Computed values

The point defect C_P in BaCaMgSbP (space group Cmc21, orthorhombic) was studied in HSE06 hybrid DFT, where its transition level above valence band (0/-1) equals 0.60 eV and its transition level below conduction band (0/-1) equals 0.70 eV. The (001) surface of karrooite (MgTi2O5) (space group Cmcm) (ending in half a plane of MgO over O) was studied in r2SCAN meta-GGA, where its tensile surface stress averaged over directions equals 0.3 N/m.